Task: estimate the CCSD(T)//ωB97X-D3(BJ) result for the SnF₂⁺ + Cl + 2e⁻ channel in electron ionization of gaseous SnF₂Cl (remark: not checked against measurements).
Answer: thermochemical reaction threshold ΔE(0 K) 12.65 eV

Q: What does r²SCAN-D4//ωB97X-D3(BJ) give for the gas-phase dissociative electron attachment e⁻ + NHiPr → (CH3)2CNH + H⁻ (parent molecule: isopropylaminyl radical) (remark: not checked against measurements)?
A: The thermochemical reaction threshold ΔE(0 K) is 0.44 eV.

Q: What does PBE0-D3(BJ)//ωB97X-D3(BJ) give for the gas-phase dissociative electron attachment e⁻ + B(SiMe3)Cl2 → B(SiMe3)Cl⁻ + Cl (remark: not checked against measurements; a ground state's spin is unsure)?
A: The thermochemical reaction threshold ΔE(0 K) is 4.30 eV.

Q: What does CCSD(T)//ωB97X-D3(BJ) give for the gas-phase dissociative ionization e⁻ + nOctSH → CH3CH2CH2CH2CH2CH2CH2⁺ (rearranged) + CH2SH + 2 e⁻ (parent molecule: 1-octanethiol) (remark: not checked against measurements)?
A: The thermochemical reaction threshold ΔE(0 K) is 10.42 eV.

Task: estimate the ωB97M-V//ωB97X-D3(BJ) result for the gas-phase ion-pair formation e⁻ + SnMe2(vinyl) → SnMe2⁺ + C2H3⁻ + e⁻ (remark: not checked against measurements).
Answer: thermochemical reaction threshold ΔE(0 K) 8.97 eV

Task: estimate the B2GP-PLYP-D3(BJ)//ωB97X-D3(BJ) result for the gas-phase reaction e + NbO(NH₂)₂ → Nb(NH₂)₂ + O⁺ + 2e (remark: not checked against measurements).
Answer: thermochemical reaction threshold ΔE(0 K) 21.66 eV

Q: What does B2GP-PLYP-D3(BJ)//ωB97X-D3(BJ) give for the gas-phase dissociative ionization e⁻ + SbHMe → SbH + CH3⁺ + 2 e⁻ (remark: not checked against measurements)?
A: The thermochemical reaction threshold ΔE(0 K) is 11.92 eV.

Task: estimate the r²SCAN-D4//ωB97X-D3(BJ) result for the gas-phase dissociative electron attachment e⁻ + MoO2(OMe)2 → MoO(OMe)2⁻ + O (remark: not checked against measurements).
Answer: thermochemical reaction threshold ΔE(0 K) 6.01 eV

Q: What does PBE0-D3(BJ)//ωB97X-D3(BJ) give for the gas-phase dissociative ionization e⁻ + InMe3(py) → InMe2(py)⁺ + CH3 + 2 e⁻ (py: pyridine) (remark: not checked against measurements)?
A: The thermochemical reaction threshold ΔE(0 K) is 7.41 eV.

Task: estimate the ωB97M-V//ωB97X-D3(BJ) result for the gas-phase dissociative electron attachment e⁻ + SiH3(SiMe3) → SiH3⁻ + SiMe3 (remark: not checked against measurements).
Answer: thermochemical reaction threshold ΔE(0 K) 1.96 eV

Task: estimate the r²SCAN-D4//ωB97X-D3(BJ) result for the gas-phase dissociative ionization e⁻ + GaMe3(C2H4) → GaMe3⁺ + C2H4 + 2 e⁻ (remark: not checked against measurements).
Answer: thermochemical reaction threshold ΔE(0 K) 8.60 eV

Q: What does PBE0-D3(BJ)//ωB97X-D3(BJ) give for the gas-phase dissociative electron attachment e⁻ + Ta(SiCl3)Cl4 → Ta(SiCl3)Cl3 + Cl⁻ (remark: not checked against measurements)?
A: The thermochemical reaction threshold ΔE(0 K) is 0.24 eV.

Task: estimate the PBE0-D3(BJ)//ωB97X-D3(BJ) result for the gas-phase ion-pair formation e⁻ + SiH2(OMe)2 → SiH(OMe)2⁺ + H⁻ + e⁻ (remark: not checked against measurements).
Answer: thermochemical reaction threshold ΔE(0 K) 9.68 eV

Task: estimate the B2GP-PLYP-D3(BJ)//ωB97X-D3(BJ) result for the CBrI₂⁺ + H + 2e⁻ channel in electron ionization of gaseous CHBrI₂ (remark: this method's mean absolute error is over its lab check's limit).
Answer: thermochemical reaction threshold ΔE(0 K) 11.28 eV

Task: estimate the PBE0-D3(BJ)//ωB97X-D3(BJ) result for the gas-phase dissociative ionization e⁻ + BCl(NEt2) → BCl + NEt2⁺ (rearranged) + 2 e⁻ (remark: not checked against measurements).
Answer: thermochemical reaction threshold ΔE(0 K) 9.01 eV

Task: estimate the r²SCAN-D4//ωB97X-D3(BJ) result for the gas-phase dissociative electron attachment e⁻ + SiHFCl2 → SiHCl2 + F⁻ (remark: not checked against measurements).
Answer: thermochemical reaction threshold ΔE(0 K) 3.19 eV

Q: What does PBE0-D3(BJ)//ωB97X-D3(BJ) give for the gas-phase DEA reaction e⁻ + IF → I + F⁻ (remark: not checked against measurements)?
A: The thermochemical reaction threshold ΔE(0 K) is -0.60 eV.

Q: What does PBE0-D3(BJ)//ωB97X-D3(BJ) give for the gas-phase dissociative ionization e⁻ + Ti(NMe2)2(OH)2 → Ti(NMe2)(OH)2 + NMe2⁺ + 2 e⁻ (remark: not checked against measurements; a ground state's spin is unsure; the ion is taken intact, though it has a lower isomer)?
A: The thermochemical reaction threshold ΔE(0 K) is 11.65 eV.

Q: What does PBE0-D3(BJ)//ωB97X-D3(BJ) give for the TiF₃(PH₃)⁺ + F + 2e⁻ channel in electron ionization of gaseous TiF₄(PH₃) (remark: not checked against measurements)?
A: The thermochemical reaction threshold ΔE(0 K) is 12.65 eV.

Task: estimate the ωB97M-V//ωB97X-D3(BJ) result for Al(NCO)(g) + e⁻ → Al(g) + NCO⁻(g) (remark: not checked against measurements).
Answer: thermochemical reaction threshold ΔE(0 K) 1.86 eV

Q: What does r²SCAN-D4//ωB97X-D3(BJ) give for the gas-phase dissociative electron attachment e⁻ + CoCp(CO)(N2) → Co(CO)(N2) + Cp⁻ (remark: not checked against measurements; a ground state's spin is unsure)?
A: The thermochemical reaction threshold ΔE(0 K) is 1.58 eV.

Q: What does ωB97M-V//ωB97X-D3(BJ) give for the gas-phase dissociative electron attachment e⁻ + GeCl2(OiPr) → GeCl2 + OiPr⁻ (remark: not checked against measurements)?
A: The thermochemical reaction threshold ΔE(0 K) is -0.02 eV.

Task: estimate the PBE0-D3(BJ)//ωB97X-D3(BJ) result for the gas-phase dissociative ionization e⁻ + InCl2(dmp) → InCl(dmp) + Cl⁺ + 2 e⁻ (dmp: 3-dimethylaminopropyl) (remark: not checked against measurements).
Answer: thermochemical reaction threshold ΔE(0 K) 17.13 eV

Task: estimate the B2GP-PLYP-D3(BJ)//ωB97X-D3(BJ) result for the Si(SiCl₃)Cl₂⁺ + H + 2e⁻ channel in electron ionization of gaseous Si₂HCl₅ (parent molecule: pentachlorodisilane) (remark: not checked against measurements).
Answer: thermochemical reaction threshold ΔE(0 K) 11.16 eV

Task: estimate the PBE0-D3(BJ)//ωB97X-D3(BJ) result for the gas-phase dissociative electron attachment e⁻ + InF3(NCMe) → InF2(NCMe) + F⁻ (NCMe: acetonitrile) (remark: not checked against measurements).
Answer: thermochemical reaction threshold ΔE(0 K) 1.40 eV

Q: What does r²SCAN-D4//ωB97X-D3(BJ) give for the gas-phase dissociative electron attachment e⁻ + MeOH → CH3⁻ + OH (parent molecule: methanol) (remark: not checked against measurements)?
A: The thermochemical reaction threshold ΔE(0 K) is 3.74 eV.

Q: What does PBE0-D3(BJ)//ωB97X-D3(BJ) give for the GeCl(OH₂)⁺ + Cl + 2e⁻ channel in electron ionization of gaseous GeCl₂(OH₂) (remark: not checked against measurements)?
A: The thermochemical reaction threshold ΔE(0 K) is 10.63 eV.

Task: estimate the ωB97M-V//ωB97X-D3(BJ) result for the gas-phase ion-pair formation e⁻ + Mo(tBu)F5 → MoF5⁻ + tBu⁺ + e⁻ (remark: not checked against measurements).
Answer: thermochemical reaction threshold ΔE(0 K) 4.14 eV

Task: estimate the ωB97M-V//ωB97X-D3(BJ) result for the gas-phase ion-pair formation e⁻ + Zr(OMe) → Zr⁺ + OCH3⁻ + e⁻ (remark: not checked against measurements; an atom's spin-orbit lowering may be too small).
Answer: thermochemical reaction threshold ΔE(0 K) 9.83 eV

Q: What does r²SCAN-D4//ωB97X-D3(BJ) give for the gas-phase dissociative ionization e⁻ + ZrCpBr → ZrCp + Br⁺ + 2 e⁻ (remark: not checked against measurements; a ground state's spin is unsure)?
A: The thermochemical reaction threshold ΔE(0 K) is 16.74 eV.

Q: What does ωB97M-V//ωB97X-D3(BJ) give for the gas-phase dissociative ionization e⁻ + CH2NMe2 → MeN=CH2⁺ + CH3 + 2 e⁻ (parent molecule: dimethylaminomethyl radical) (remark: not checked against measurements)?
A: The thermochemical reaction threshold ΔE(0 K) is 9.86 eV.

Task: estimate the CCSD(T)//ωB97X-D3(BJ) result for the gas-phase dissociative ionization e⁻ + BMe2(NMe3) → BMe(NMe3)⁺ + CH3 + 2 e⁻ (remark: not checked against measurements).
Answer: thermochemical reaction threshold ΔE(0 K) 8.95 eV